According to r²SCAN+U, Sr2FeSnO6 (space group P4/mmm, #123) has a principal EFG component Vzz at the Sr site of 1.58 ×10²¹ V/m², a η of the EFG at Sr of 0.98, a magnitude of the Sr quadrupole coupling constant of 11.7 MHz, a highest Sr NQR frequency of 1.79 MHz, a principal EFG component Vzz at the Fe site of 4.06 ×10²¹ V/m² and a η of the EFG at Fe of 0.00. At the r²SCAN+rVV10 level, Pa2PBr2 (space group C2/m, #12) shows a cell volume per atom of 27 Å3/atom. According to DFT-r2SCAN, Sc2Ru3Si5 (space group Ibam, #72) has a CIE L* of 73, a CIELAB red-green coordinate a* of 0.00, a yellowness (b*) of -2 and a metric chroma C*ab of 2. According to DFT-HSE06, CsGaUS4 (space group P21/m, #11) has a theoretical Eg of 2.3 eV. At the DFT-r2SCAN level, YPd4CuAl2 (space group R-3m, #166) shows a hyperbolic bandwidth of 0.00 eV and a mean imaginary part of the interband dielectric function from 800 to 2500 nm of 33. At the DFT-r2SCAN level, TiCuZn (space group P-6m2, #187) shows a reflectivity at 450 nm of 57 %, a reflectivity at 550 nm of 64 %, a reflectivity at 633 nm of 64 % and a reflectivity at 650 nm of 65 %. At the DFT-r2SCAN level, Hf2Ni5Cu2 (space group C2/m, #12) shows an average Bader volume of Hf of 13.1 Å³, an average Bader volume of Ni of 12.9 Å³ and an average Bader volume of Cu of 12.0 Å³. According to DFT-r2SCAN, K2Os3VO12 (space group Cm, #8) has a ΔHf of -1.6 eV/atom. According to DFT-r2SCAN, Ti2Rh5Sn (space group Pbam, #55) has a second-order elastic constant C44 of 138 GPa, a second-order elastic constant C55 of 143 GPa and a second-order elastic constant C66 of 76.4 GPa. At the DFT-r2SCAN level, RbK2LiH4 (space group Cmcm, #63) shows a cell volume per atom of 21 Å3/atom. According to DFT-r2SCAN, Ta3NbOs2 (space group Cmmm) has a D(EF) of 0.29 per eV per atom. According to DFT-r2SCAN, MoCrIr6 (space group P-6m2) has a log-log slope of magnetic moment versus volume of 2.75 and a B of 335 GPa.